Calculated properties

NbMo11Al4 [Amm2], Cd substituting for Al (next to 11 Mo and 1 Nb), 1 in 8
functional: DFT-PBEsol
D(E) averaged from about 0.4 eV below to about 0.4 eV above E_F: 0.435 states/eV per atom

Ru2Al3 [I4/mmm, No. 139], substitutional gallium impurity at the ruthenium site (GaRu), substitution level 1/18
functional: optB88-vdW
D(E) averaged from about 0.4 eV below to about 0.4 eV above E_F: 0.268 states/eV per atom

Ba5Pt2In [Fmmm, No. 69], substitutional germanium impurity at the indium site (GeIn), substitution level 1/4
functional: DFT-HSE06
D(E) averaged from about 0.4 eV below to about 0.4 eV above E_F: 0.575 states/eV per atom

CrWN2 [Cm, No. 8], neutral chromium-on-nitrogen antisite defect (CrN) (site 1 of 2), simulation box of 32 atoms
functional: DFT-PBEsol
D(E) averaged from about 0.4 eV below to about 0.4 eV above E_F: 0.521 states/eV per atom
spin polarization ratio near the Fermi energy: 3.42 %
cell spin magnetic moment: 2.556 μB
max. atomic spin moment m_s: 1.793 μB

TaNb3Pd8 [Immm]
functional: DFT-PBEsol
remark: doubtful: it relaxed to a cell whose proportions differ from the given one's by over 8%
D(E) averaged from about 0.4 eV below to about 0.4 eV above E_F: 0.637 states/eV per atom
highest zone-center phonon frequency of the computed cell: 218.1 1/cm
ΔE_mix vs. I4/mmm TaPd2 and I4/mmm NbPd2: 0.074 meV per atom

ScNiAl4 [P21/m, No. 11], substitutional mercury impurity at the aluminum site (HgAl) (4-fold site), substitution level 1/16
functional: SG4
D(E) averaged from about 0.4 eV below to about 0.4 eV above E_F: 0.343 states/eV per atom

HfZr2TiN4 [P3m1], neutral Hf-on-Ti antisite, 32-atom cell
functional: DFT-PBEsol
D(E) averaged from about 0.4 eV below to about 0.4 eV above E_F: 0.278 states/eV per atom

Mg2MnAu9 [P4/mmm, No. 123], neutral gold-on-magnesium antisite defect (AuMg), simulation box of 24 atoms
functional: DFT-HSE06
D(E) averaged from about 0.4 eV below to about 0.4 eV above E_F: 0.241 states/eV per atom
spin polarization ratio near the Fermi energy: -7.39 %
cell spin magnetic moment: 9.586 μB
max. atomic spin moment m_s: 4.593 μB

Ru3Rh2Co5 [P3m1, No. 156], substitutional iron impurity at the ruthenium site (FeRu) (site 3 of 3), 16.7% Fe-doped
functional: DFT-r2SCAN
D(E) averaged from about 0.4 eV below to about 0.4 eV above E_F: 1.074 states/eV per atom
spin polarization ratio near the Fermi energy: -14.06 %
cell spin magnetic moment: 21.27 μB
max. atomic spin moment m_s: 3.022 μB

Nb10Si6C [P-31m, No. 162], neutral missing niobium atom (VNb) (site 2 of 3), simulation box of 34 atoms
functional: HSE12
D(E) averaged from about 0.4 eV below to about 0.4 eV above E_F: 0.327 states/eV per atom

HfTi3Se8 [P-3m1, No. 164]
functional: r²SCAN+D3(BJ)
D(E) averaged from about 0.4 eV below to about 0.4 eV above E_F: 0.243 states/eV per atom
ΔE_mix vs. P-3m1 HfSe2 and P-3m1 TiSe2: 12.76 meV per atom

NbW3Al2N6 [R3, No. 146], substitutional carbon impurity at the nitrogen site (CN) (site 3 of 4), 16.7% C-doped
functional: DFT-r2SCAN
D(E) averaged from about 0.4 eV below to about 0.4 eV above E_F: 0.342 states/eV per atom

CoNi2InSb [P-6m2, No. 187], neutral nickel-on-antimony antisite defect (NiSb), simulation box of 30 atoms
functional: AM05
D(E) averaged from about 0.4 eV below to about 0.4 eV above E_F: 0.952 states/eV per atom
spin polarization ratio near the Fermi energy: -19.95 %
cell spin magnetic moment: 4.713 μB
max. atomic spin moment m_s: 0.924 μB

Sr2Pt4Zn3Al [P-4m2, No. 115], substitutional copper impurity at the platinum site (CuPt) (site 2 of 3), 25% Cu-doped
functional: DFT-r2SCAN
D(E) averaged from about 0.4 eV below to about 0.4 eV above E_F: 0.390 states/eV per atom

CrMnPd6 [P4/mmm, No. 123], substitutional molybdenum impurity at the manganese site (MoMn), substitution level 1/4
functional: r²SCAN+rVV10
D(E) averaged from about 0.4 eV below to about 0.4 eV above E_F: 0.984 states/eV per atom
spin polarization ratio near the Fermi energy: 30.25 %
cell spin magnetic moment: 26.7 μB
max. atomic spin moment m_s: 4.298 μB

orthorhombic platinum monosilicide, substitutional palladium impurity at the platinum site (PdPt), 25% Pd-doped
functional: DFT-PBEsol
D(E) averaged from about 0.4 eV below to about 0.4 eV above E_F: 0.253 states/eV per atom

Ti3Rh4Au [R-3m, No. 166], neutral gold-on-rhodium antisite defect (AuRh) (11-fold site), simulation box of 32 atoms
functional: r²SCAN+SOC
D(E) averaged from about 0.4 eV below to about 0.4 eV above E_F: 0.734 states/eV per atom

MnIr3Al2 [P-3m1, No. 164], substitutional germanium impurity at the aluminum site (GeAl), substitution level 1/12
functional: DFT-PBEsol
D(E) averaged from about 0.4 eV below to about 0.4 eV above E_F: 0.333 states/eV per atom
spin polarization ratio near the Fermi energy: 72.27 %
max. atomic spin moment m_s: 3.476 μB

AuSb [Pnma, No. 62], (010)-oriented surface, film thickness 7.6 Å
functional: DFT-r2SCAN
D(E) averaged from about 0.4 eV below to about 0.4 eV above E_F: 0.419 states/eV per atom

HfTa2N [P4/nmm, No. 129]
functional: r²SCAN+SOC
D(E) averaged from about 0.4 eV below to about 0.4 eV above E_F: 0.631 states/eV per atom

LaB2C6 [P6/mmm, No. 191]
functional: HSE12
D(E) averaged from about 0.4 eV below to about 0.4 eV above E_F: 0.147 states/eV per atom

Pd2B [Pnnm], Zn substituting for Pd, 1 in 16
functional: DFT-HSE06
D(E) averaged from about 0.4 eV below to about 0.4 eV above E_F: 0.193 states/eV per atom

La3Pt7Ag2 [C2/m, No. 12]
functional: SOGGA
D(E) averaged from about 0.4 eV below to about 0.4 eV above E_F: 0.574 states/eV per atom

HgCu2SbS4 [Fmm2, No. 42]
functional: DFT (LDA)
D(E) averaged from about 0.4 eV below to about 0.4 eV above E_F: 0.325 states/eV per atom